r2SCAN+rVV10 gives the reaction La* + 3 HCl(g) + PEt3(g) → La vacancy holding 3 H + LaCl3(PEt3)(g) at a top La atom (originally bonded to 6 O) on clean h-La₂O₃(0001) (1.20 nm² cell) (remark: not checked against measurements) an overall reaction energy per removed atom of -2.37 eV. harmonic transition-state theory on r2SCAN+rVV10//rev-vdW-DF2 predicts that the reaction Al(CH3CH(CH2)CH3)2(Cp)* → Al(CH3CH(CH2)CH3)(Cp)* + CH3CH(CH2)CH3* on Al/Co-terminated CoAl(110) (remark: the same calculation in rev-vdW-DF2 missed its lab check on barriers; the slab's lower magnetic state isn't used) has a log10(kf/s⁻¹) at 200 °C of 8.4, a log10(kf/s⁻¹) at 300 °C of 9.2, a log10(kf/s⁻¹) at 400 °C of 9.7 and a log10 of the reactive uptake coefficient per gas-surface collision at T = 300 °C of 0.0. r²SCAN gives O at a vacancy trap on the Al sublattice of Mo₃Al (space group Pm3̄n) (O next to 4 Mo) a lowest of the three local vibrational mode energies of O (host atoms fixed) of 37 meV, an energy quantum of the second-highest of the three localised oxygen vibrations with the host held fixed of 59 meV and a vibrational quantum hν of O in a rigid host (stiffest of three modes) of 62 meV. LAK on r2SCAN geometries predicts that an In atom (neighbours O at 2.15, 2.26, 2.30 and 2.31 Å; nearest metal Zn at 3.13 Å; 3.27 Å from the defect) with the most spin in its sphere at an O vacancy holding one H (charge 0; as H on metal; the missing O was bonded to 2 In and 1 Ga; nearest metals Ga at 1.7 Å, In at 2.3 Å, In at 3.3 Å, Ga at 3.5 Å and Zn at 3.7 Å) in amorphous InGaZnO4 (cooled at 270 K/ps) (remark: not checked against measurements; a learned potential made the glass; the isotropic part lacks core polarization; this form is never the stable one in HSE06) has an isotropic hyperfine constant A_iso of ¹¹⁵In of 7379 MHz, a principal value of A(¹¹⁵In) with the smallest magnitude of 7286 MHz, a ¹¹⁵In A-tensor principal value (middle by absolute value) of 7297 MHz and a principal value of A(¹¹⁵In) with the largest magnitude of 7555 MHz.